{"formula": "intralayer Ru interstitial in free-standing monolayer 2H-WS2", "xc": "rev-vdW-DF2", "remark": "the same atoms are lower as another defect; its charges may be different centres; such values missed their lab check", "E(0/+) - E_VBM [eV]": 0.31, "E_CBM - E(0/+) [eV]": 1.55, "ε(+1/0) − E_vac [eV]": -5.62, "E(-/0) - E_VBM [eV]": 2.07, "E_CBM - E(-/0) [eV]": -0.21, "ε(0/-1) − E_vac [eV]": -3.86}
{"formula": "stibnite Sb2S3", "sg": "Pnma", "case": "interstitial Al", "xc": "HSE06", "remark": "a lower state may be missing; this method missed its lab check", "E(+/3+) - E_VBM [eV]": 1.01, "E_CBM - E(+/3+) [eV]": 0.83}
{"formula": "HZO", "sg": "Pc", "case": "Ga-vacancy pair (Ga_Hf–V_O), on the O sublattice with 2 Hf and 1 Zr neighbours, average bond length 2.11 Å, total magnetization 1 μB for q = +2 and 0 μB for q = +1", "xc": "r²SCAN", "remark": "one charge would lose its carrier to a band; the host itself traps this carrier about as well; this method missed its lab check", "E(+/2+) - E_VBM [eV]": -0.15, "E_CBM - E(+/2+) [eV]": 4.62}
{"formula": "cubic scandium oxide", "sg": "Ia-3", "case": "O vacancy, net spin moment: 0 μB for charge 0, 1 μB for charge -1", "xc": "HSE06", "E(-/0) - E_VBM [eV]": 5.45, "E_CBM - E(-/0) [eV]": 0.25}
{"formula": "diamond cubic silicon", "case": "Au-Mn pair (Au_Si–Mn_i), lowest formation energy configuration for each q", "xc": "DD-r2SCAN", "E(-/0) - E_VBM [eV]": 0.82, "pressure coefficient of the (0/-1) transition level relative to the valence band maximum [meV/GPa]": 3, "shift per unit pressure of the (0/-1) trap depth measured from the conduction band edge, EC − ET [meV/GPa]": -20}
{"formula": "chlorine adatom on a single layer of SnO in vacuum, with no substrate", "xc": "dielectric-dependent range-separated hybrid r2SCAN", "remark": "the defect holds the carrier little better than the perfect sheet does; an unsure charge correction; such values missed their lab check", "E(2-/-) - E_VBM [eV]": 5.34, "E_CBM - E(2-/-) [eV]": 0.28, "ε(-1/-2) − E_vac [eV]": -1.71}
{"formula": "extra Mg atom in amorphous SiOₓ with x = 1.75", "case": "ensemble mean over amorphous models, lowest-energy site in each", "xc": "PBEsol on r2SCAN geometries", "remark": "not checked against measurements; the glass is a bond-switching model", "E(0/2+) - E_VBM [eV]": 1.93}
{"formula": "amorphous Si4O5N2 with one added Ag atom", "case": "ensemble mean over amorphous models, lowest-energy site in each", "xc": "PBEsol on r2SCAN geometries", "remark": "not checked against measurements; a learned potential made the glass; charge or spin leaves the guest in some cells; inside a band", "E(+/2+) - E_VBM [eV]": -0.83}
{"formula": "orthorhombic tantalum(V) nitride", "sg": "Cmcm", "case": "Pt atom occupying a Ta lattice site, 8f Wyckoff site, 6 N neighbours, mean distance 2.09 Å", "xc": "HSE06", "remark": "spin-orbit coupling matters here, and is left out; less sure for a partly filled d or f shell; a charge may not be stable", "E(3-/-) - E_VBM [eV]": 2.11, "E_CBM - E(3-/-) [eV]": 0.16}
{"formula": "alpha-quartz germanium dioxide", "sg": "P3121", "case": "Rh atom occupying a Ge lattice site", "xc": "DD-RSH-CAM", "remark": "not converged with the cell's size; less sure for a partly filled d or f shell; the carriers may be the host's own; a charge may not be stable; the host's gap may be too wide", "E(+/4+) - E_VBM [eV]": 2.66, "E_CBM - E(+/4+) [eV]": 5.72}
{"formula": "extra manganese atom in fluorosilicate glass (SiOF) with F content of 7%", "case": "ensemble mean over amorphous models, lowest-energy site in each", "xc": "r²SCAN", "remark": "not checked against measurements; the glass is a bond-switching model", "E(+/2+) - E_VBM [eV]": 3.10, "E(0/+) - E_VBM [eV]": 3.41}
{"formula": "low quartz (silica)", "case": "Tc atom occupying a Si lattice site, total magnetic moment 3 μB for q = -2 and 4 μB for q = -3, metastable configuration at q = -2", "xc": "DD-r2SCAN", "remark": "an unsure charge correction", "E(3-/2-) - E_VBM [eV]": 8.78, "E_CBM - E(3-/2-) [eV]": 1.80}